Calculated properties

When the (100) surface of AgCd2AlO4 in I-42m (5.1 Å film) is calculated with r²SCAN, the E_surf is 1.32 J/m2.
When Y4IrTe3 in #65 is calculated with r²SCAN, the unit-cell parameter a is 8.846 Å, the b-axis length is 12.31 Å and the lattice parameter c is 4.217 Å.